First-principles data

[TM] AgGeAsO5 (C2/c), neutral O vacancy (site 2 of 3), 32-atom cell, from the pure elements (remark: doubtful: it includes the strain energy of another functional's geometry): defect formation energy = 1.89 eV